Simulation summary

α-quartz GeO2 (P3121), interstitial B, with the pure elements as reservoirs; HSE (remark: a lower state may be missing; not converged with the cell's size; not checked against measurements); defect formation energy at mid-gap -1.12 eV; favored charge state for the Fermi level at the gap center 1 e; formation energy (charge +1, Fermi level at VBM) -4.05 eV
monoclinic gallia, F on the O site (FO), 4i Wyckoff site, 3 Ga neighbours, mean distance 1.91 Å, chemical potentials set to the elemental phases; rev-vdW-DF2 with HSE06 band edges (remark: not checked against measurements); defect formation energy at mid-gap -1.26 eV; favored charge state for the Fermi level at the gap center 1 e
bixbyite scandium(III) oxide, C in an interstitial position (C_{i}), chemical potentials referenced to the elemental phases; HSE (remark: a lower state may be missing; not checked against measurements); defect formation energy at mid-gap 4.62 eV; favored charge state for the Fermi level at the gap center 2 e; formation energy (charge +4, Fermi level at VBM) -6.62 eV; formation energy (charge +2, Fermi level at VBM) -1.10 eV; formation energy (charge +1, Fermi level at VBM) 2.25 eV; formation energy (charge 0, Fermi level at VBM) 6.07 eV
zinc-blende gallium(III) arsenide (F-43m, cubic), Ag in an interstitial position (Ag_{i}), chemical potentials referenced to the elemental phases; r2SCAN with HSE06 band edges (remark: a lower state may be missing; not checked against measurements); defect formation energy at mid-gap 2.15 eV; favored charge state for the Fermi level at the gap center 1 e
B-tantalum(V) oxide, Sc on the Ta site (ScTa), chemical potentials referenced to the elemental phases; rev-vdW-DF2 with HSE06 band edges (remark: not checked against measurements); defect formation energy at mid-gap 0.83 eV; favored charge state for the Fermi level at the gap center -2 e
alpha-aluminium oxide, Sc on the Al site (ScAl), chemical potentials referenced to the elemental phases; rev-vdW-DF2 with HSE06 band edges (remark: not checked against measurements); defect formation energy at mid-gap -0.22 eV; favored charge state for the Fermi level at the gap center 0.00 e
zinc-blende GaSb (F-43m), interstitial Mg, with the pure elements as reservoirs; HSE (remark: an unsure finite-size correction; a lower state may be missing; not checked against measurements); defect formation energy at mid-gap 1.25 eV; favored charge state for the Fermi level at the gap center 2 e; formation energy (charge +2, Fermi level at VBM) 0.37 eV; formation energy (charge +1, Fermi level at VBM) 1.14 eV
bixbyite indium sesquioxide, K in an interstitial position (K_{i}), chemical potentials referenced to the elemental phases; r2SCAN with HSE06 band edges (remark: a lower state may be missing; not checked against measurements); defect formation energy at mid-gap 1.34 eV; favored charge state for the Fermi level at the gap center 1 e
triclinic HZO (HfZrO4) (P-1, triclinic), W on the Hf site (WHf), ordered alloy, elemental reference states for all atomic chemical potentials; HSE (remark: a hybrid suits this metal reservoir poorly; not checked against measurements); defect formation energy at mid-gap 5.24 eV; favored charge state for the Fermi level at the gap center 2 e; formation energy (charge +2, Fermi level at VBM) -0.21 eV; formation energy (charge +1, Fermi level at VBM) 2.69 eV; formation energy (charge 0, Fermi level at VBM) 6.20 eV; formation energy (charge -1, Fermi level at VBM) 11.35 eV
2H-molybdenum(IV) sulfide (P63/mmc, hexagonal), Ta on the Mo site (TaMo), chemical potentials referenced to the elemental phases; rev-vdW-DF2 with HSE06 band edges (remark: not checked against measurements); defect formation energy at mid-gap -1.06 eV; favored charge state for the Fermi level at the gap center -1 e
tetragonal barium titanium oxide, Fe on the Ti site (FeTi), chemical potentials referenced to the elemental phases; rev-vdW-DF2 with HSE06 band edges (remark: the perfect host is probably unstable at 0 K; not checked against measurements); defect formation energy at mid-gap 6.23 eV; favored charge state for the Fermi level at the gap center -1 e
CuAu-ordered GaAlAs2 (P-4m2), Mo on Al's site, an ordered alloy, in the growth that favours it most, with chemical potentials relative to the elements of -0.36 eV for Mo and -0.99 eV for Al; r2SCAN with HSE06 band edges (remark: not checked against measurements); defect formation energy at mid-gap 2.35 eV
tetragonal zirconium oxide, Ca on the Zr site (CaZr), chemical potentials referenced to the elemental phases; rev-vdW-DF2 with HSE06 band edges (remark: not checked against measurements); defect formation energy at mid-gap 2.74 eV; favored charge state for the Fermi level at the gap center -2 e
B-niobia (C2/c, monoclinic), P on the O site (PO), Wyckoff site 4e with 2 Nb neighbors at an average distance of 1.93 Å, chemical potentials set to those of the pure elements; HSE (remark: a lower state may be missing; an unsure finite-size correction; not checked against measurements); defect formation energy at mid-gap -2.70 eV; favored charge state for the Fermi level at the gap center 7 e; formation energy (charge +7, Fermi level at VBM) -17.30 eV
trigonal yttrium oxyfluoride, P on the O site (PO), chemical potentials referenced to the elemental phases; rev-vdW-DF2 with HSE06 band edges (remark: not checked against measurements); defect formation energy at mid-gap 8.70 eV; favored charge state for the Fermi level at the gap center -1 e
Ta3N5 (Cmcm), Cu on Ta's site, on the 8f site with 6 N neighbours at a mean 2.09 Å, with the pure elements as reservoirs; HSE (remark: a hybrid suits this metal reservoir poorly; not checked against measurements); defect formation energy at mid-gap 7.43 eV; favored charge state for the Fermi level at the gap center 1 e; formation energy (charge +2, Fermi level at VBM) 5.42 eV; formation energy (charge +1, Fermi level at VBM) 6.29 eV; formation energy (charge -3, Fermi level at VBM) 11.74 eV; formation energy (charge -4, Fermi level at VBM) 13.98 eV